Calculated properties

Crystal & Symmetry & System & Method & Defect formation energy [eV] \\
\hline
La$_{2}$MnIr$_{3}$ & R$\bar{3}$m & neutral manganese vacancy, 24-atom simulation cell, with respect to the elemental phases & PBEsol & 1.4 \\